First-principles data

| Formula | Symmetry | Theory | Calculated band gap [eV] |
|---|---|---|---|
| Ag2HgSiTeS3 | Cm, #8 | DFT-HSE06 | 1.10 |
| MgMnSn | Pnma, #62 | DFT-r2SCAN | 0.00 |